Task: estimate the r2SCAN+rVV10 result for BaSrTl$_{4}$S$_{4}$ (space group P2/m).
Answer: calculated band-gap energy 1.8 eV

Q: What does r²SCAN give for ZnInPSe (space group R3m)?
A: The direction-averaged hole mass m$_{h}$ (harmonic mean) is 0.221 m₀, the Hill-averaged shear modulus G$_{H}$ is 31.21 GPa, the E$_{VRH}$ is 80.83 GPa, the elastic stiffness c11 is 115.1 GPa and the elastic stiffness c12 is 44.89 GPa.

Task: estimate the GGA-PBEsol result for MgIn2SiTeSe3 (space group Cm).
Answer: heat of formation -0.5 eV per atom

Q: What does AM05 give for Sn$_{3}$Ge (space group I$\bar{4}$2d)?
A: The heat of formation is 0.1 eV per atom.